Calculated properties

amorphous InZnO_x (In/Zn = 1/3), In atom (with a share of the trapped electrons; neighbours O at 2.18, 2.21, 2.24 and 2.30 Å; nearest metal Zn at 2.70 Å; 3.6 Å from the defect) at interstitial H (charge -1; as a hydroxyl; nearest metals Zn at 2.3 Å, Zn at 2.4 Å, Zn at 2.5 Å, Zn at 2.7 Å and Zn at 2.9 Å)
functional: LAK on r2SCAN geometries
remark: such values missed their lab check, which had only other elements; a learned potential made the glass; it may ionize in a larger cell; metals trap two of the electrons, and in HSE06 such forms are almost never as stable as charge +1; includes a lasting rearrangement of the glass
¹¹⁵In quadrupolar coupling constant C_Q: -127 MHz
asymmetry ηQ of the quadrupole coupling tensor: 0.84

Sc(C2H5)Br2* fragmentation step giving ScBr2* + C2H5* on an Al3Sc(111) slab with an Al/Sc mixed termination
functional: rev-vdW-DF2
Sc-C separation at the saddle point for the dissociating bond: 3.03 Å
rigid-slab imaginary frequency at the first-order saddle point, given as a positive number: 102 cm⁻¹
transition-state net Bader charge of the adsorbate: -0.63 e
ZPE correction to the forward barrier: -0.02 eV

ordered Hf0.5Zr0.5O2 [Pc, No. 7], V_Hf, polar orthorhombic phase, Hf and Zr in alternate (001) planes, charge -2, atom: O with 1 O at 1.48 Å, 1 Hf at 2.13 Å and 2 Zr at 2.27 to 2.76 Å, 2.1 Å from the defect
functional: r2SCAN ΔSCF
remark: such values missed their lab check
O 1s BE shift referenced to the same crystallographic site in the pristine host: 1.81 eV
ΔEB(O 1s) relative to the perfect-crystal O site average: 1.59 eV
initial-state contribution to the O 1s core-level shift relative to the same site in the perfect crystal: 1.78 eV
screening contribution to the O 1s binding-energy shift with respect to the corresponding site in the pristine crystal: 0.03 eV

reaction SiH3* → SiH2* + H* on Ru/Si-terminated CsCl-type RuSi(110)
functional: RPBE//rev-vdW-DF2
reaction barrier measured from the adsorbed reactant: 0.67 eV

low-density non-crystalline InGaZnO4 (mass density 4.75 g/cm³), O atom (bonded to 2 Ga and 2 Zn at 1.91 to 2.10 Å), undefected host, quenched structure no. 5
functional: HSE06 on r2SCAN geometries
remark: such values missed their lab check; a learned potential made the glass
¹⁷O quadrupolar coupling constant C_Q: -3.07 MHz

Gd-doped wurtzite Al0.75Sc0.25N with Gd on 12.5% of cation sites, zero stress, one Al30Sc12Gd6N48 SQS supercell, coherent switching path through the planar layered-hexagonal structure
functional: r2SCAN+rVV10
remark: 4f levels left out
VTS per cation: 23.25 Å3
saddle-point c/a ratio: 1.269
computed E_gap (at the transition state): 1.8 eV

hydrogenated amorphous silicon carbide (SiC:H) with 42% H (modelled as Si40C44H60), reaction Si-C + NH3 → Si-NH2 + H-C of one molecule with one Si-C bond, at one 1.88 Å bond picked as typical, with the attacked Si bonded to 4 C, and the leaving C to 2 H and 2 Si at angles of 107°, 108° and 111° to the bond
functional: r2SCAN+rVV10
remark: barely checked against measurements; the glass is a bond-switching model; probably about 0.2 eV too low, to judge by coupled cluster on molecules
energy of the transition state with respect to the separated reactants (free molecule and glass): 3.48 eV
activation energy Ea from the lowest-energy pre-reaction state at the bond: 3.85 eV

a-SiO2 with a surface OH coverage of 4.1 per nm², H2O adsorbed on a full inhibitor layer of methanesulfonic acid (bound by MeSO3H + OH* → CH3SO3* + H2O; 3.4 per nm²), 1.45 nm² supercell
functional: ωB97M-V//r2SCAN+rVV10
remark: r2SCAN+rVV10 missed its lab check on layers' densities and losses; one patch of a glass that a learned potential made; the slab has a lower form
ΔE_ads for the molecularly adsorbed state (negative = stable): -0.58 eV

Ru(0001)-p(2×2)-O (θ = 1/4, hcp sites), Co atom (bonded to 10 C) of intact adsorbed CoCp2, surface coverage 0.99 nm⁻²
functional: r2SCAN ΔSCF on r2SCAN+rVV10 geometries
remark: its lab check passed, but had no case like this; its calibration, in a metal, may not carry over; less sure for a transition metal in a compound
Co 2p3/2 binding energy (referenced to the Fermi level, calibrated to one measured line): 779.52 eV

bare W(110), inhibitor layer of benzotriazole (bound by benzotriazole → C6H5N3*), 1.48 nm² cell
functional: r2SCAN+rVV10
remark: this method missed its lab check on layers' densities and losses; sensitive to the site
reaction energy per molecule for raising the grafting density from 0 to 0.7 nm⁻²: -6.11 eV
reaction energy per molecule for raising the grafting density from 0.7 to 1.3 nm⁻²: -6.31 eV
reaction energy per molecule for raising the grafting density from 1.3 to 2 nm⁻²: -4.88 eV
reaction energy per molecule for raising the grafting density from 2 to 2.7 nm⁻²: -2.60 eV

one Ta atom on a perfect, vacancy-free 1H-MoTe2 ML sheet (freestanding), at the saddle point for penetration through the sheet
functional: r2SCAN+rVV10
remark: the spin state depends on the k-mesh; the top is a crossing of two electronic states
Hirshfeld moment on Ta: 1.95 Bohr magnetons
total spin magnetic moment: 3 Bohr magnetons

third intermediate in the aqueous cleavage of the Si-N bond of SiF3-N(SiH3)2 (a cluster model of silicon nitride) by H2SO4, 3 further explicit waters, etchant at 1 mol/L, its parts already together, associative path; at this point: adduct
functional: ωB97M-V/SMD//B3LYP-D4
WBI(Si–N_leaving): 0.45
IAO atomic charge at the Si centre: 2.00 e
IAO atomic charge on the departing N atom: -1.10 e
Si–O Wiberg index for the newly created bond: 0.71

2H-aluminum nitride, Si_Al-V_Al complex, charge -2, atom: N with 3 Al at 1.78 to 1.80 Å, 2.1 Å from the defect
functional: PBEsol ΔSCF on r2SCAN geometries
remark: such values missed their lab check
N 1s binding energy shift with respect to the pristine bulk: -2.53 eV

Ta(NtBu)(NEt2)3 adsorbed on bare bixbyite Y2O3(111), molecular adsorption, coverage 0.52 nm⁻²
functional: r2SCAN+rVV10
remark: not checked against measurements
E_ads (negative for stable adsorption): -2.90 eV

Na adatom on freestanding h-BN (monolayer) with a Stone-Wales bond-rotation defect, adsorbed state for incidence from below
functional: r2SCAN+rVV10
remark: the atom heals the defect
Bader charge on the Na atom: 0.11 e
Hirshfeld moment on Na: 0.83 Bohr magnetons
total spin magnetic moment: 1 Bohr magnetons
minimum Na–N separation: 3.63 Å
minimum Na–B separation: 3.88 Å

β-silicon nitride [P63/m, No. 176], Y_Si, global-minimum configuration found for each charge state
functional: HSE
remark: the supercell may bias an open shell's anisotropy; not checked against measurements
algebraically smallest eigenvalue of Pij, the elastic dipole tensor, in the 0 charge state (positive if the crystal expands): 21.0 eV
intermediate eigenvalue of the elastic dipole tensor in charge state 0 (positive for lattice expansion): 29.1 eV
largest principal value of the elastic dipole tensor in charge state 0 (positive for lattice expansion): 33.0 eV